compound & case & theory & remark & ¹⁷O quadrupolar coupling constant C_Q [MHz] \\
\hline
low-density a-InGaZnO4 (ρ = 4.75 g/cm³) & O atom (bonded to 2 In and 2 Zn; 2.69 Å from the defect) at an O vacancy holding one H (charge -1; as H on metal; the missing O was bonded to 3 In; nearest metals In at 1.6 Å, In at 1.9 Å, In at 2.1 Å, Zn at 3.0 Å and Zn at 3.3 Å) & LAK on r²SCAN geometries & such values missed their lab check; a learned potential made the glass; it may ionize in a larger cell; metals trap two of the electrons, and in HSE06 such forms are almost never as stable as charge +1 & -1.83 \\